We ran PET-OMat-S (machine-learned potential) on LiNi4Sb (F-43m, #216) and found that its aggregate compressional wave velocity VP is 5.026 km/s, its S-wave velocity of the polycrystalline material is 2.510 km/s and its θD^el is 356.6 K.
We ran hybrid DFT (HSE06) on PdSb2 (palladium diantimonide) (Pnnm, #58) and found that its calculated E_gap is 0.0 eV. In experiments on PdSb2 (Pa-3), the band gap is 0 eV (a metal, no gap).